HSE run on Pb4SrSe4S [Immm], -1% (100) biaxial strain finished: longest distance from Se to its first shell of neighbours = 3.094 Å, strain normal to the (100) plane = 0.755 %
MACE-MPA-0 (machine-learned potential) run on 2H-barium nickelate, +1% (0001) biaxial strain finished: energy relative to the unstrained cell = 1.911 meV/atom, mean in-plane stress, positive in tension = 2.232 GPa